First-principles data

KRh2Sb2 (space group I4/mmm) by r2SCAN+rVV10 => calculated density 6.60 g/cm3, formation energy ΔE_cp relative to the most competing phases -19 meV atom⁻¹, crystal binding energy relative to isolated atoms 4.16 eV/atom, D(E_F) 0.34 per eV per atom
Cs2AgRhCl6 (space group Fm-3m) by r2SCAN+rVV10 => calculated density 4.45 g/cm3, formation energy ΔE_cp relative to the most competing phases -14 meV atom⁻¹, crystal binding energy relative to isolated atoms 3.36 eV/atom
Pt2SiP (space group Pmn21) by r²SCAN => calculated density 11.40 g/cm3, formation energy ΔE_cp relative to the most competing phases 293 meV atom⁻¹, D(E_F) 0.32 per eV per atom
ThAl2C2 (space group P-3m1) by vdW-DF-cx => calculated density 7.59 g/cm3, D(E_F) 0.24 per eV per atom
TlTiSbO6 (space group P312) by r²SCAN => calculated density 7.07 g/cm3, formation energy ΔE_cp relative to the most competing phases 31 meV atom⁻¹, crystal binding energy relative to isolated atoms 4.84 eV/atom
irarsite (IrAsS) (space group P213, No. 198) by r2SCAN+rVV10 => calculated density 10.22 g/cm3, formation energy ΔE_cp relative to the most competing phases 6 meV atom⁻¹, crystal binding energy relative to isolated atoms 5.29 eV/atom [observed: IrAsS (pyrite type, Pa-3): density 10.23 g/cm³ (298 K, X-ray density)]
KBi2CuS4 (space group Cm) by r2SCAN+rVV10 => calculated density 5.49 g/cm3, crystal binding energy relative to isolated atoms 3.43 eV/atom
NaNdTiO4 (space group P4/nmm) by r²SCAN => calculated density 5.14 g/cm3, formation energy ΔE_cp relative to the most competing phases -2 meV atom⁻¹
Cs3Ag2Ge2Cl9 (space group Cm, No. 8) by r²SCAN => calculated density 3.69 g/cm3, formation energy ΔE_cp relative to the most competing phases 26 meV atom⁻¹
Ce3Ni2Al3B (space group P-62m, No. 189) by r²SCAN => calculated density 6.32 g/cm3, formation energy ΔE_cp relative to the most competing phases 202 meV atom⁻¹, crystal binding energy relative to isolated atoms 4.59 eV/atom, D(E_F) 1.01 per eV per atom
Re3Os (space group P63/mmc, No. 194) by r²SCAN => calculated density 21.44 g/cm3, formation energy ΔE_cp relative to the most competing phases -7 meV atom⁻¹, crystal binding energy relative to isolated atoms 7.75 eV/atom, D(E_F) 0.71 per eV per atom
Ba2FeTaO6 (space group P4/mmm, No. 123) by r²SCAN => calculated density 7.50 g/cm3, formation energy ΔE_cp relative to the most competing phases 13 meV atom⁻¹, crystal binding energy relative to isolated atoms 6.28 eV/atom